DFT results

Q: What does optPBE-vdW give for neutral aluminum on the gold site (Al_{Au}) (site 2 of 3) in orthorhombic AlAu3Ba4 (Pmm2) (32-atom simulation cell, with respect to the elemental phases) (remark: doubtful: it includes the strain energy of another functional's geometry)?
A: The formation enthalpy is 1.38 eV.